Simulation summary

Within HSE06 ΔSCF on r²SCAN+rVV10 geometries, a surface Hf atom (bonded to 4 O and 2 F, and to O of the adsorbate; 0.9 Å below the adsorbate-free surface's top heavy atom) beside intact adsorbed MoO2Cl2 on monoclinic HfO2 with a fluorinated (001) face carrying bridging fluorine at an areal density of 7.6 nm⁻² (surface coverage 0.95 nm⁻²) (remark: its lab check passed, but had no case like this; one of several forms of this termination; the surface is metastable, as it has a lower form; partly dissociated, with a bond stretched by over 18%; less sure for a transition metal in a compound) is found to have a core-level Hf 4f7/2 binding-energy shift (relative to the substrate's own line) of 0.10 eV.